wurtzite GaN [P63mc], Fe on Ga's site next to S on N's site, charge 0, spin 2, about Cs symmetry, nucleus: Ga with 4 N at 1.90 to 1.97 Å, 3.27 Å from the atom with the most spin, mean of 2 alike by DD-PBE0 on HSE06 geometries => nuclear quadrupole coupling constant (NQCC) of gallium-69 -13.9 MHz, net spin within the atom's Voronoi cell 0.006 electrons